Computed values

## CsRb$_{2}$KH$_{4}$ (Cmmm, #65)
PBEsol results
harmonic mean of the directional hole effective masses: 0.804 m0
Hill shear modulus: 8.85 GPa
isotropic Young's modulus in the Voigt–Reuss–Hill (VRH) scheme: 21.36 GPa
highest zone-center phonon frequency of the computed cell: 731.5 cm-1
E$_{mix}$ (ref. Rb$_{3}$KH$_{4}$ and Cs$_{3}$KH$_{4}$, both Cmmm): 0.595 meV per atom
isotropic Poisson ratio (VRH): 0.206

## CaNiMnGe2 (I-4m2)
RPA@PBEsol results
remark: doubtful: it includes the strain energy of another functional's geometry
heat of formation: -0.5 eV atom⁻¹

## brookite (titanium dioxide)
r²SCAN0 results
computed lowest direct bandgap: 4.967 eV
expt.: band gap 3.2 eV (brookite)

## CaF2-type cobalt disilicide, under +6.75% shear between [110] and [001]
PBEsol results
DOS within ~0.2 eV of E$_{F}$: 0.354 states/eV per atom
⟨v$_{F}$⟩: 7.103 10⁵ m/s
strain energy: 17.28 meV per atom
σ$_{shear}$: 6.331 GPa

## MnPtNi2 (P4/mmm)
SevenNet-0 (machine-learned potential) results
remark: without LO-TO splitting
highest optical phonon frequency at Γ: 218 cm-1

## CdHg$_{3}$Te$_{4}$ (Pmm2, #25)
PBEsol results
softest optical mode frequency at q = 0 (negative if unstable): 20.28 cm-1

## Sc3VP4 (P3m1)
HSE06 results
DOS within ~0.2 eV of E$_{F}$: 0.070 states/eV per atom
Hill shear modulus: 79.93 GPa
isotropic Young's modulus in the Voigt–Reuss–Hill (VRH) scheme: 194.9 GPa
C$_{11}$: 197.6 GPa
C$_{12}$: 60.42 GPa
C$_{13}$: 74.54 GPa

## BeCd$_{2}$Te$_{3}$ (P3m1, #156), (0001) plane strained biaxially by -2.4%
r2SCAN results
remark: without LO-TO splitting
highest optical phonon frequency at Γ: 475 cm-1

## LiRuF6 (P312), +1% biaxial strain in the (11-20) plane
r2SCAN results
volume: 12 Å3/atom

## Sn$_{7}$GeAs$_{8}$Se$_{8}$ (P2, #3), pressure: 4 GPa
r²SCAN+D3(BJ) results
softest optical mode frequency at q = 0 (negative if unstable): 27.75 cm-1

## Li2TeBr4I2 (I4/m)
r²SCAN-L results
remark: doubtful: it includes the strain energy of another functional's geometry
heat of formation: -0.9 eV atom⁻¹

## VTa$_{4}$ (R$\bar{3}$m, #166)
PBEsol results
remark: without LO-TO splitting
highest optical phonon frequency at Γ: 192 cm-1